DFT results

BaCu2O3 [Cmmm] by PBEsol+U → highest longitudinal-optic (LO) polar mode frequency 647 cm⁻¹
ferroelectric monobasic potassium phosphate by r2SCAN → highest longitudinal-optic (LO) polar mode frequency 2638 cm⁻¹
rubidium hydrogen selenate (RbHSeO4) [P1, no. 1] by r2SCAN → highest longitudinal-optic (LO) polar mode frequency 2841 cm⁻¹
Ba4HfMn3O12 [R-3m, no. 166] by r2SCAN+U and HSE06 → highest longitudinal-optic (LO) polar mode frequency 745 cm⁻¹
cubic tricopper nitride by r2SCAN → highest longitudinal-optic (LO) polar mode frequency 678 cm⁻¹
NaRbS [P4/nmm, no. 129] by r2SCAN and r2SCAN+rVV10 → highest longitudinal-optic (LO) polar mode frequency 279 cm⁻¹
thiospinel MnS4Sc2 by r2SCAN and PBEsol+U → highest longitudinal-optic (LO) polar mode frequency 389 cm⁻¹
HoSe2Tl [R-3m, no. 166] by r2SCAN and r2SCAN+rVV10 → highest longitudinal-optic (LO) polar mode frequency 200 cm⁻¹
NiCoF4 [Cmmm] by r2SCAN+U and HSE06 → highest longitudinal-optic (LO) polar mode frequency 549 cm⁻¹
CuLuO3 [Pnma, no. 62] by r2SCAN → highest longitudinal-optic (LO) polar mode frequency 675 cm⁻¹
Ho3LaS6 [P21/m, no. 11] by r2SCAN → highest longitudinal-optic (LO) polar mode frequency 347 cm⁻¹
magnesium hydroxide fluoride (Mg(OH)F) [Pnma, no. 62] by r2SCAN → highest longitudinal-optic (LO) polar mode frequency 3830 cm⁻¹